According to r²SCAN on r²SCAN+rVV10 geometries, a surface Al atom (bonded to 3 O, and to F of the adsorbate; 0.2 Å above the adsorbate-free surface's top heavy atom) beside reacted SiMe3F (split into C2H6FSi (on Al and O) and CH3 (on Al)) on clean α-Al2O3(0001) (at a coverage of 0.73/nm²) (remark: other products may be lower) has a ground-state Bader charge of Al of 2.48 e and a net Bader charge of the core-ionized aluminum atom, core-hole charge included of 2.98 e.
According to r2SCAN, As on Al's site in wurtzite AlN (space group P63mc) (charge +2, atom: Al with 4 N at 1.86 to 1.97 Å, 3.2 Å from the defect) has a ground-state Bader charge of Al of 2.40 e and a change in Al Bader charge relative to the perfect crystal of 0.00 e.